First-principles data

DFT-r2SCAN run on Zr8W [I4/mmm, #139] finished: volume = 22.2 Å³/atom